Calculated properties

According to MACE-MPA-0 (machine-learned potential), AgZnBi (space group C2/m) has an E_f of 0.05 eV/atom. According to PET-OMat-S (machine-learned potential), Ag2SiSe3 (space group Cmc21) has an E_f of -0.26 eV/atom. Experiment gives MgO (Fm-3m) a formation enthalpy of -601.2 kJ/mol (periclase, 298 K). At the RPA@r²SCAN level, the magnesium oxide MgO shows an E_f of -3.07 eV/atom. According to PBEsol, the Ag-Pt-Pd compound Ag2PtPd (space group P4/mmm, #123) has an E_f of 0.01 eV/atom.